Simulation summary

Compound, System, Method, Remark, Result
methylated amorphous SiO2 with 2.8 Si-CH3/nm² and 1.4 OH/nm² (model of SiOCH), "reaction CoCp(CO)2 → Co(C5H5)(CO)* + CO (CoCp(CO)2 = dicarbonyl(cyclopentadienyl)cobalt) at a full inhibitor layer of bis(dimethylamino)dimethylsilane (bound by SiMe2(NMe2)2 + H* → SiC4H12N* + C2H7N; 0.7 per nm²), 1.45 nm² surface unit cell, gas-phase pressure of 10 Pa", transition-state theory on rev-vdW-DF2//r²SCAN+rVV10, not checked against measurements; one patch of a glass that a learned potential made; the slab may have a lower form; with estimated vibrations, "log10 of the net rate per site in s⁻¹ at 150 °C, ignoring competing reactions -26.4; log10 of the net rate per site in s⁻¹ at 250 °C, ignoring competing reactions -21.5; log10 of the net rate per site in s⁻¹ at 350 °C, ignoring competing reactions -18.2"
amorphous Si3N4 with 4.3 NH2 and 4.3 NH per nm², "reaction N-H* + MoCl5 → N-MoCl4* + HCl at a full inhibitor layer of hexafluoroacetylacetone (enol) (bound by Hhfac + NH2* → C5HO2F6* + NH3; 1.7 per nm²), 1.16 nm² cell, gas at 10 Pa", transition-state theory on r²SCAN+rVV10, not checked against measurements; its edge-sharing tetrahedra may be unusually reactive; one patch of a glass that a learned potential made; the slab has a lower form; with estimated vibrations, "log10 of the net rate per site in s⁻¹ at 250 °C, ignoring competing reactions -7.1; log10 of the net rate per site in s⁻¹ at 400 °C, ignoring competing reactions -5.8; log10 of the net rate per site in s⁻¹ at 550 °C, ignoring competing reactions -4.9"
clean tungsten (110) surface, "reaction MoO2Cl2 → MoO2Cl* + Cl* at a full inhibitor layer of bis(dimethylamino)dimethylsilane (bound by SiMe2(NMe2)2 → SiC4H12N* + C2H6N*; 1.3 per nm²), less one molecule per cell,, 1.48 nm² surface unit cell, gas-phase pressure of 10 Pa", transition-state theory on rev-vdW-DF2//r²SCAN+rVV10, not checked against measurements; an upper limit; with estimated vibrations, "log10 of the net rate per site in s⁻¹ at 250 °C, ignoring competing reactions 4.2; log10 of the net rate per site in s⁻¹ at 400 °C, ignoring competing reactions 4.2; log10 of the net rate per site in s⁻¹ at 550 °C, ignoring competing reactions 4.1"
amorphous Al2O3 with 7.2 OH per nm², "reaction [C2H3O2]* + Hf(NMe2)4 → NMe2* + [C2H3O2]Hf(NMe2)3* (Hf(NMe2)4 = tetrakis(dimethylamido)hafnium) at a full inhibitor layer of acetic acid (bound by AcOH + OH* → C2H3O2* + H2O; 5.4 per nm²), less one molecule per cell,, 1.11 nm² cell, gas at 10 Pa", transition-state theory on HSE06-D3(BJ)//r²SCAN+rVV10, "not checked against measurements; in the adsorbed product the ligand only bridges to the surface; one patch of a glass that a learned potential made; the product can fall back, so it assumes a further step that takes 1 s; the reference layer relaxed to a lower form; the slab has a lower form; with estimated vibrations", "log10 of the net rate per site in s⁻¹ at 150 °C, ignoring competing reactions -17.3; log10 of the net rate per site in s⁻¹ at 250 °C, ignoring competing reactions -15.2; log10 of the net rate per site in s⁻¹ at 350 °C, ignoring competing reactions -14.5"
bare TiN(100), "reaction [C4H10O3P]* + Ru(dmbd)(CO)3 → [C4H10O3P]Ru(dmbd)(CO)2* + CO (Ru(dmbd)(CO)3 = tricarbonyl(2,3-dimethylbutadiene)ruthenium) at a full inhibitor layer of butylphosphonic acid (bound by BuPO3H2 → PC4H10O3* + ½ H2; 5.6 per nm²), 1.78 nm² cell, gas at 10 Pa", transition-state theory on optB88-vdW//r²SCAN+rVV10, "not checked against measurements; from a constrained structure, not a true saddle; the final products' energy is unknown; with estimated vibrations", "log10 of the net rate per site in s⁻¹ at 150 °C, ignoring competing reactions -86.3; log10 of the net rate per site in s⁻¹ at 250 °C, ignoring competing reactions -70.5; log10 of the net rate per site in s⁻¹ at 350 °C, ignoring competing reactions -59.7"
clean ruthenium (0001) surface, "reaction [C2H2N3]H* + Hf(NMe2)4 → [C2H2N3]Hf(NMe2)3* + HNMe2 (Hf(NMe2)4 = tetrakis(dimethylamido)hafnium) at a full inhibitor layer of 1,2,4-triazole (bound by triazole → C2H3N3*; 3.8 per nm²), 1.57 nm² surface unit cell, gas-phase pressure of 10 Pa", transition-state theory on rev-vdW-DF2//r²SCAN+rVV10, not checked against measurements; with estimated vibrations, "log10 of the net rate per site in s⁻¹ at 150 °C, ignoring competing reactions -10.4; log10 of the net rate per site in s⁻¹ at 250 °C, ignoring competing reactions -9.7; log10 of the net rate per site in s⁻¹ at 350 °C, ignoring competing reactions -9.2"
bare Mo(110), "reaction C4H10N* → C4H9* + HN* at a full inhibitor layer of butylamine (bound by BuNH2 → C4H10N* + ½ H2; 5.9 per nm²), 1.54 nm² cell", transition-state theory on optB88-vdW//r²SCAN+rVV10, "r2SCAN+rVV10 missed its lab check on layers' densities and losses; the loss may only thin the layer; the product can fall back, so it assumes a further step that takes 1 s; the products may lie far above their lowest places; with estimated vibrations", "log10 of the net rate per site in s⁻¹ at 150 °C, ignoring competing reactions -1.3; log10 of the net rate per site in s⁻¹ at 250 °C, ignoring competing reactions 1.4; log10 of the net rate per site in s⁻¹ at 350 °C, ignoring competing reactions 1.7; log10 of the net rate per site in s⁻¹ at 450 °C, ignoring competing reactions 1.5"
amorphous HfO2 with 6.7 OH per nm², "reaction aniline → aniline* (which only swaps a proton with the surface), 1.19 nm² cell, gas at 10 Pa", transition-state theory on ωB97M-V//r²SCAN+rVV10, "r2SCAN+rVV10 missed its lab check on sticking probabilities; one patch of a glass that a learned potential made; other bonds change too; the product can fall back, so it assumes a further step that takes 1 s; the saddle may be that of another motion; the step only swaps a proton, and leaves the molecule whole; with estimated vibrations", "log10 of the net rate per site in s⁻¹ at 150 °C, ignoring competing reactions -0.9; log10 of the net rate per site in s⁻¹ at 250 °C, ignoring competing reactions -0.2; log10 of the net rate per site in s⁻¹ at 350 °C, ignoring competing reactions -2.4; log10 of the net rate per site in s⁻¹ at 450 °C, ignoring competing reactions -4.0"
hydrogen-terminated silicon (110) surface with one H atom on each topmost Si, "reaction BuSH → SBu* + H* (by S-H scission, opening one of the surface's Si-Si bonds; BuSH = butanethiol), 1.25 nm² surface unit cell, gas-phase pressure of 10 Pa", transition-state theory on HSE06-D3(BJ)//r²SCAN+rVV10, "r2SCAN+rVV10 missed its lab check on sticking probabilities; the product can fall back, so it assumes a further step that takes 1 s", "log10 of the net rate per site in s⁻¹ at 150 °C, ignoring competing reactions -15.1; log10 of the net rate per site in s⁻¹ at 250 °C, ignoring competing reactions -12.4; log10 of the net rate per site in s⁻¹ at 350 °C, ignoring competing reactions -11.5; log10 of the net rate per site in s⁻¹ at 450 °C, ignoring competing reactions -11.7"